reaction cyclo[CH(SiI2)CHCHCHCH]* → cyclo[CH(SiI)CHCHCHCH]* + I* on Si-terminated hexagonal MoSi2(10-11) | rev-vdW-DF2 (remark: this method missed its lab check; the surface itself rearranges; no saddle, as the path falls straight to the products) | ΔE_max of the proposed path vs. adsorbed reactant 0.36 eV
reaction Mo((CH3)3CN)(N(CH3)2)* → Mo(N(CH3)2)* + (CH3)3CN* on Si-terminated Mo5Si3(110) | RPBE//rev-vdW-DF2 (remark: a ligand is bound by another atom than usual; no saddle was found on the path; the top lies below the separated reactants or products) | ΔE_max of the proposed path vs. adsorbed reactant -0.16 eV
elementary step *Al(CH₃CH(CH₂)CH₃)(CH₃) → *Al(CH₃CH(CH₂)CH₃) + *CH₃ on Al₃Ti(110) (Al termination) | optB88-vdW//rev-vdW-DF2 (remark: the same calculation in rev-vdW-DF2 missed its lab check; no saddle, as the path falls straight to the products) | ΔE_max of the proposed path vs. adsorbed reactant 0.07 eV
the reaction Al(C2H5)3Cl* → Al(C2H5)2Cl* + C2H5* on Al/Ir-terminated IrAl(110) | r2SCAN+rVV10//rev-vdW-DF2 (remark: the same calculation in rev-vdW-DF2 missed its lab check; a bond is so stretched that an adsorbate may be little more than its pieces; the barrier may be far too high, as the path may not begin at the reactant's lowest pose; the path may not begin at the reactant's pose; no saddle was found on the path) | ΔE_max of the proposed path vs. adsorbed reactant 0.48 eV
the reaction Rh(cyclo[CCHCHCHCH])(cod)* → Rh(cod)* + cyclo[CCHCHCHCH]* on Rh(211), cod: 1,5-cyclooctadiene | r2SCAN+rVV10//rev-vdW-DF2 (remark: the same calculation in rev-vdW-DF2 missed its lab check; no saddle, and the path may rise further; the slab's lower magnetic state isn't used) | ΔE_max of the proposed path vs. adsorbed reactant 0.55 eV
reaction MoCp(CO)(NO)* → Mo(CO)(NO)* + (Cp)* on Mo(110) | optB88-vdW//rev-vdW-DF2 (remark: the same calculation in rev-vdW-DF2 missed its lab check; a much lower path may exist; an earlier saddle may be higher; no saddle, and the path may rise further) | ΔE_max of the proposed path vs. adsorbed reactant 2.01 eV
*SiHCH₂CHCH₂ → *CH₂CHCH₂ + *SiH on the Si-terminated (111) facet of NiSi₂ | optB88-vdW//rev-vdW-DF2 (remark: the same calculation in rev-vdW-DF2 missed its lab check; no saddle, as the path falls straight to the products) | ΔE_max of the proposed path vs. adsorbed reactant 0.61 eV
reaction TaCp(CO)4* → TaCp(CO)3* + CO* on Si-terminated TaSi2(10-12) | r2SCAN+rVV10//rev-vdW-DF2 (remark: the same calculation in rev-vdW-DF2 missed its lab check; the surface itself rearranges; no saddle, and the path may rise further) | ΔE_max of the proposed path vs. adsorbed reactant 0.10 eV
reaction Al(dmap)I2* → Al(dmap)I* + I* on Al/Ni-terminated NiAl(110), dmap: 1-dimethylamino-2-propoxide | rev-vdW-DF2 (remark: this method missed its lab check; a bond is so stretched that an adsorbate may be little more than its pieces; the barrier may be far too high, as the path may not begin at the reactant's lowest pose; the path may not begin at the reactant's pose; no saddle was found on the path) | ΔE_max of the proposed path vs. adsorbed reactant 0.71 eV
reaction NbCp(CO)* → Nb(Cp)* + CO* on Si-terminated NbSi2(10-12) | rev-vdW-DF2 (remark: this method missed its lab check; the surface itself rearranges; no saddle, as the path falls straight to the products) | ΔE_max of the proposed path vs. adsorbed reactant 0.31 eV
the reaction Al(CH3CH(CH2)CH3)2I* → Al(CH3CH(CH2)CH3)I* + CH3CH(CH2)CH3* on Al-terminated θ-CuAl2(001) | optB88-vdW//rev-vdW-DF2 (remark: the same calculation in rev-vdW-DF2 missed its lab check; an earlier saddle may be higher; no saddle was found on the path) | ΔE_max of the proposed path vs. adsorbed reactant 0.27 eV | highest energy on the proposed pathway, relative to the vapour-phase reactant -1.56 eV
dissociation of cyclo[CH₂CH₂CH₂CHCH]* into cyclo[CH₂CH₂CHCHCH]* and H* on the Si-terminated PtSi(011) surface (axes b < a < c) | optB88-vdW//rev-vdW-DF2 (remark: the same calculation in rev-vdW-DF2 missed its lab check; no saddle, as the path falls straight to the products) | ΔE_max of the proposed path vs. adsorbed reactant 1.14 eV | highest energy on the proposed pathway, relative to the vapour-phase reactant -0.71 eV
reaction Ti(CH3CH(CH3)O)* → Ti* + CH3CH(CH3)O* on Si-terminated C54-TiSi2(111) | r2SCAN+rVV10//rev-vdW-DF2 (remark: the same calculation in rev-vdW-DF2 missed its lab check; no saddle was found on the path) | ΔE_max of the proposed path vs. adsorbed reactant 1.21 eV
SiH₃OC(CH₃)(CHC(CH₃)(O))(a) → SiH₂OC(CH₃)(CHC(CH₃)(O))(a) + H(a) on nickel(111) | RPBE//rev-vdW-DF2 (remark: a lower, chelated state may have been missed; it probably has a faster way to split; no saddle was found on the path; further bonds break past the saddle; the reactant is unbound in this method, so this means little) | ΔE_max of the proposed path vs. adsorbed reactant 0.04 eV
surface reaction Co(CH₂CHCH)(CO)₃_ads → Co(CO)₃_ads + CH₂CHCH_ads at the Co/Si-terminated (100) surface of CoSi | r2SCAN+rVV10//rev-vdW-DF2 (remark: the same calculation in rev-vdW-DF2 missed its lab check; no saddle, as the path falls straight to the products; the slab's lower magnetic state isn't used) | ΔE_max of the proposed path vs. adsorbed reactant 0.02 eV
CH₃C(O)NCH* dissociation to CH₃C(O)NC* + H* at the (111) surface of iridium | rev-vdW-DF2 (remark: this method missed its lab check; no saddle, as the path falls straight to the products) | ΔE_max of the proposed path vs. adsorbed reactant 0.56 eV
dissociation of adsorbed AlH₃(N(CH₃)₃) into adsorbed AlH₃ and adsorbed N(CH₃)₃ on Co(0001) | r2SCAN+rVV10//rev-vdW-DF2 (remark: the same calculation in rev-vdW-DF2 missed its lab check; it probably has a faster way to split; no saddle, and the path may rise further) | ΔE_max of the proposed path vs. adsorbed reactant 1.75 eV | highest energy on the proposed pathway, relative to the vapour-phase reactant -1.30 eV
reaction O2* → 2 O* on Ru(0001) precovered with 2.0 tmm per nm², 1.02 nm² cell, tmm: trimethylenemethane | RPBE//rev-vdW-DF2 (remark: an adsorbed state may be short-lived; it may split as it lands; no saddle, as the path falls straight to the products; the top lies below the separated reactants or products) | ΔE_max of the proposed path vs. adsorbed reactant -0.06 eV
the reaction SiH3Cl* → SiH3* + Cl* on Si-terminated IrSi(011) (axes b < a < c) | RPBE//rev-vdW-DF2 (remark: no saddle, as the path falls straight to the products; further bonds break past the saddle; the reactant is unbound in this method, so this means little) | ΔE_max of the proposed path vs. adsorbed reactant 0.05 eV
the reaction Ti(NH)Cl* → Ti(HCl)N* on N/Ti-terminated TiN(100) | RPBE//rev-vdW-DF2 (remark: probably too high; no saddle, and the path may rise further; a reactant or product has no intact minimum) | ΔE_max of the proposed path vs. adsorbed reactant 2.74 eV
surface dissociation step SiH₃F* + * → SiH₂F* + H* on Ni/Si-terminated NiSi(111) | r2SCAN+rVV10//rev-vdW-DF2 (remark: the same calculation in rev-vdW-DF2 missed its lab check; no saddle was found on the path) | ΔE_max of the proposed path vs. adsorbed reactant 0.10 eV | highest energy on the proposed pathway, relative to the vapour-phase reactant -0.23 eV
the reaction AlH(CH3)Cl* → AlHCl* + CH3* on Al/Co-terminated CoAl(110) | optB88-vdW//rev-vdW-DF2 (remark: the same calculation in rev-vdW-DF2 missed its lab check; no saddle, as the path falls straight to the products) | ΔE_max of the proposed path vs. adsorbed reactant 0.31 eV | highest energy on the proposed pathway, relative to the vapour-phase reactant -2.33 eV
reaction Co(CH3C(O)CHC(CH2)O)(acac)2* → Co(acac)2* + CH3C(O)CHC(CH2)O* on Si-terminated CoSi2(111), acac: acetylacetonate | optB88-vdW//rev-vdW-DF2 (remark: the same calculation in rev-vdW-DF2 missed its lab check; no saddle, as the path falls straight to the products; the top lies below the separated reactants or products) | ΔE_max of the proposed path vs. adsorbed reactant -0.19 eV
the reaction Ru(Me-amd)2(CO)2* → Ru(CH3NC(CH3)NCH2)(Me-amd)(CO)2* + H* on Ru/Si-terminated CsCl-type RuSi(110), Me-amd: N,N'-dimethylacetamidinate | RPBE//rev-vdW-DF2 (remark: no saddle, and the path may rise further; the reactant is unbound in this method, so this means little) | ΔE_max of the proposed path vs. adsorbed reactant 0.55 eV